Within PBE0-D3(BJ)//ωB97X-D3(BJ), the gas-phase electron-impact dissociative ionization e + GeH2(NH3) → GeH(NH3)⁺ + H + 2e (remark: not checked against measurements) is found to have a thermodynamic threshold energy at 0 K of 9.26 eV.
the gas-phase dissociative ionization e⁻ + WCp(CO)2(NO) → WCp(CO)(NO)⁺ + CO + 2 e⁻ was studied in r2SCAN-D4//ωB97X-D3(BJ) (remark: not checked against measurements), where its thermodynamic threshold energy at 0 K equals 10.02 eV.
Within ωB97M-V//ωB97X-D3(BJ), the gas-phase dissociative electron attachment e⁻ + MoO2MeCl → MoO2Me⁻ + Cl (remark: not checked against measurements; a ground state's spin is unsure) is found to have a thermodynamic threshold energy at 0 K of 2.47 eV.
Within r2SCAN-D4//ωB97X-D3(BJ), the gas-phase ion-pair formation e⁻ + GaCl(NEt2) → GaCl⁻ + NEt2⁺ (rearranged) + e⁻ (remark: not checked against measurements) is found to have a thermodynamic threshold energy at 0 K of 5.77 eV.
Within PBE0-D3(BJ)//ωB97X-D3(BJ), dissociative electron attachment to gas-phase ScOBr yielding Br⁻ and ScO (remark: not checked against measurements) is found to have a thermodynamic threshold energy at 0 K of 0.86 eV.
dissociative electron capture by gaseous GeHF to give GeF⁻ and atomic hydrogen was studied in B2GP-PLYP-D3(BJ)//ωB97X-D3(BJ) (remark: not checked against measurements), where its thermodynamic threshold energy at 0 K equals 1.82 eV.
Within PBE0-D3(BJ)//ωB97X-D3(BJ), the gas-phase ion-pair formation e⁻ + BMe2(SiCl3) → BMe(SiCl3)⁺ + CH3⁻ + e⁻ (remark: not checked against measurements) is found to have a thermodynamic threshold energy at 0 K of 11.39 eV.
Within B2GP-PLYP-D3(BJ)//ωB97X-D3(BJ), dissociative ionization of gaseous Te(SiH3)2 by electron impact to give Te(SiH3) + SiH3⁺ + 2 e⁻ (remark: not checked against measurements) is found to have a thermodynamic threshold energy at 0 K of 10.71 eV.
the gas-phase dissociative electron attachment e⁻ + ZrMeF2 → ZrMeF⁻ + F was studied in B2GP-PLYP-D3(BJ)//ωB97X-D3(BJ) (remark: not checked against measurements; spin-contaminated), where its thermodynamic threshold energy at 0 K equals 6.18 eV.
the gas-phase ion-pair dissociation e⁻ + BH2(NH3) → BH(NH3)⁺ + H⁻ + e⁻ was studied in B2GP-PLYP-D3(BJ)//ωB97X-D3(BJ) (remark: not checked against measurements), where its thermodynamic threshold energy at 0 K equals 9.69 eV.
Within B2GP-PLYP-D3(BJ)//ωB97X-D3(BJ), the gas-phase ion-pair formation e⁻ + SiEtF3 → SiEtF2⁺ + F⁻ + e⁻ (remark: not checked against measurements) is found to have a thermodynamic threshold energy at 0 K of 11.10 eV.
Within ωB97M-V//ωB97X-D3(BJ), the gas-phase dissociative electron attachment e⁻ + MoO2Cl2(NMe3) → MoOCl2(NMe3) + O⁻ (remark: not checked against measurements; a ground state's spin is unsure) is found to have a thermodynamic threshold energy at 0 K of 3.78 eV.
the gas-phase ion-pair formation e⁻ + IrH(CO) → Ir(CO)⁺ + H⁻ + e⁻ was studied in ωB97M-V//ωB97X-D3(BJ) (remark: not checked against measurements; unsure, as CCSD(T) disagrees; includes a large, rough spin-orbit shift), where its thermodynamic threshold energy at 0 K equals 10.28 eV.
Within CCSD(T)//ωB97X-D3(BJ), the electron-induced loss of a singly charged oxygen cation from gas-phase PO2H leaving neutral P(O)H and 2 free electrons (remark: not checked against measurements) is found to have a thermodynamic threshold energy at 0 K of 19.25 eV.
Within ωB97M-V//ωB97X-D3(BJ), electron-impact ion-pair formation from gas-phase Rh(NH2)(OAc)2 yielding Rh(OAc)2⁺ and NH2⁻ (remark: not checked against measurements; a ground state's spin is unsure) is found to have a thermodynamic threshold energy at 0 K of 9.73 eV.
the gas-phase dissociative electron attachment e⁻ + RuMe(CO)2 → Ru(CO)2 + CH3⁻ was studied in CCSD(T)//ωB97X-D3(BJ) (remark: not checked against measurements), where its thermodynamic threshold energy at 0 K equals 2.03 eV.
the gas-phase dissociative electron attachment e⁻ + InMeI → InI + CH3⁻ was studied in CCSD(T)//ωB97X-D3(BJ) (remark: not checked against measurements), where its thermodynamic threshold energy at 0 K equals 0.56 eV.
Within r2SCAN-D4//ωB97X-D3(BJ), the gas-phase dissociative ionization e⁻ + Zn(iPr)2 → Zn(iPr)⁺ + iPr + 2 e⁻ (remark: not checked against measurements) is found to have a thermodynamic threshold energy at 0 K of 9.08 eV.
the Ni(CO)3⁻ + NH3⁺ ion-pair channel of gas-phase Ni(CO)3(NH3) under electron impact was studied in ωB97M-V//ωB97X-D3(BJ) (remark: not checked against measurements), where its thermodynamic threshold energy at 0 K equals 9.77 eV.
Within r2SCAN-D4//ωB97X-D3(BJ), the gas-phase fragmentation of TiCl3(O2CH) into separated O2CH⁺ (isomerized) and TiCl3⁻ ions by inelastic electron scattering (remark: not checked against measurements) is found to have a thermodynamic threshold energy at 0 K of 9.99 eV.
Within PBE0-D3(BJ)//ωB97X-D3(BJ), dissociative electron attachment to gas-phase TaCl2Br yielding Br⁻ and TaCl2 (remark: not checked against measurements; a ground state's spin is unsure) is found to have a thermodynamic threshold energy at 0 K of 0.80 eV.
Within PBE0-D3(BJ)//ωB97X-D3(BJ), the gas-phase dissociative electron attachment e⁻ + Sn(NMe2)4 → Sn(NMe2)3⁻ + NMe2 (remark: not checked against measurements) is found to have a thermodynamic threshold energy at 0 K of 0.05 eV.
Within PBE0-D3(BJ)//ωB97X-D3(BJ), the electron-induced loss of a singly charged hydrogen cation from gas-phase CH2FCF2 leaving neutral C2HF3 and 2 free electrons (parent molecule: 1,1,2-trifluoroethyl radical) (remark: not checked against measurements) is found to have a thermodynamic threshold energy at 0 K of 15.52 eV.
the gas-phase dissociative ionization e⁻ + Ga(EtCp)Me → GaMe + EtCp⁺ + 2 e⁻ was studied in r2SCAN-D4//ωB97X-D3(BJ) (remark: not checked against measurements; a ground state's spin is unsure), where its thermodynamic threshold energy at 0 K equals 9.04 eV.